optB86b-vdW run on ScZrAuZn [P4mm] finished: density of states within about 0.2 eV of the Fermi energy = 1.000 states/eV per atom, average Fermi velocity = 2.296 10⁵ m/s